{"compound": "Cr3MoB4", "space_group": "Cm, #8", "method": "OFR2", "remark": "doubtful: it includes the strain energy of another functional's geometry", "formation energy referenced to the Cmcm phases of CrB and MoB [meV per atom]": 35.38}